Computed values

| Formula | Symmetry | Case | Functional | Remark | Result | experimental value |
|---|---|---|---|---|---|---|
| HfCrN | #129 | iron on the chromium site, site fraction 1/8 | PBEsol+SOC | doubtful | electronic density of states near the Fermi level (within about 0.4 eV) 0.496 states/eV per atom; total magnetic moment per cell 2.629 μB; largest on-site spin moment 1.573 μB; highest atom-resolved orbital moment mL in absolute value 0.028 μB | - |
| TiMoC(11-20) surface | #160 | 7.5 Å thick layer | DFT-LDA | doubtful: it includes the strain energy of another functional's geometry | γ_surf 3.42 J/m² | - |
| MgY2HfO6 | R3 | neutral Mg vacancy, 40-atom cell, from the pure elements | DFT (PBEsol) | doubtful: the cell isn't fully relaxed | formation energy 9.09 eV | - |
| YPd3Ga4 | #123 | - | optB86b-vdW | doubtful: it includes the strain energy of another functional's geometry | formation enthalpy -0.60 eV/atom | - |
| Sn2PtS4Se2 | #8 | - | DFT-LDA | doubtful | reciprocal of the direction-averaged inverse hole effective mass 0.585 m0 | - |
| cubic Cs2HfBr6(111) surface | - | 18.7 Å thick layer | HSE06 hybrid DFT | - | avg. NN distance rNN 2.892 Å; vertical distance between the film's topmost and bottommost nuclei 15.81 Å; minimum atomic pair distance r_min 2.604 Å | - |
| Sr5Pt2Sn | Fmmm | Zn substituting for Pt, 1 in 8 | HSE06 hybrid DFT | - | electronic density of states near the Fermi level (within about 0.4 eV) 0.498 states/eV per atom | - |
| BaMg5Pt2 | Immm | (010) surface, 4.1 Å film | HSE06 hybrid DFT | - | E_vac − EF 3.07 eV | - |
| Ca2NH(110) surface | #227 | 8.8 Å thick layer | HSE12s | - | ionisation energy 2.71 eV | - |
| alpha-PbO | - | titanium on the lead site, site fraction 1/16 | HSE06 hybrid DFT | - | calculated largest Eg near the Fermi energy 1.743 eV; calculated energy gap between occupied and unoccupied states 0.289 eV | undoped PbO (α-PbO litharge, tetragonal, P4/nmm): band gap = 1.92 eV |
| V3Mo(001) surface | #63 | 6.4 Å thick layer | r2SCAN+D3(BJ) | - | E_vac − EF 4.88 eV | - |
| ZrTi2N3 | #190 | - | MS0 | - | net magnetization 0.31 μB per atom | - |